Simulation summary

## MgLi₂H₄ [Cmmm, orthorhombic]
r²SCAN results
mass that the first step gives off as H2: 4.78 %

## AlFeNaH₆ [F-43m, cubic]
r²SCAN results
mass that the first step gives off as H2: 3.60 %